Q: What does HSE06 give for CsCl-type IrGa (Pm-3m) (r2SCAN structure)?
A: The vF (Fermi-surface average) is 9.55 ×10⁵ m/s.

Task: estimate the HSE06 result for Zn₁₇Y₂ (R3̄m, #166) (DFT-r2SCAN optimised crystal structure).
Answer: vF (Fermi-surface average) 8.63 ×10⁵ m/s

Q: What does PBEsol give for Pd₄SrB (Pnma, #62) (geometry optimized at the r²SCAN level, axis convention b < a < c)?
A: The vF (Fermi-surface average) is 4.90 ×10⁵ m/s.

Task: estimate the LAK result for PtSn4-type Sn₄Ir (crystal structure from r2SCAN, cell edges c, a, b in order of increasing length).
Answer: vF (Fermi-surface average) 8.11 ×10⁵ m/s